Simulation summary

[DFT-PBEsol] OH-terminated amorphous SiO2 (4.1 OH nm⁻²), band of the Si-O stretch of OH bonded to Si (mixed with the motion of the slab's own bonds; one mode per cell) at the reacting site before the step O-H* + SiMe3(OEt) → O-SiMe3* + EtOH, cell area 1.5 nm² (remark: not checked against measurements; one small patch, and a learned potential made the glass; less sure, as it couples to atoms that were held): IR intensity per cell with the field normal to the surface = 5.9 km/mol
[DFT-PBEsol] H/Si(110) (H-capped everywhere but the reacting site), band of the Si-H stretch of SiH bonded to three Si (one mode per cell) at the reacting site after the step SiH4(g) → SiH3* + H* (at two bonded surface atoms (bare Si and bare Si)), cell area 1.3 nm² (remark: not checked against measurements; the product may have lower forms; rough, from few k-points): I_IR per cell (in-plane, x + y) = 56 km/mol